Simulation summary

| Compound | Case | Theory | Remark | E_form from 0.25 perovskite-type SrTiO₃ and 0.75 perovskite-type SrHfO₃ [meV per formula unit] |
|---|---|---|---|---|
| perovskite SrTiO3 with 6 Hf for Ti in 8 formula units | one quasi-random cell, stress-free | r2SCAN+rVV10 | not checked against measurements | 50.9 |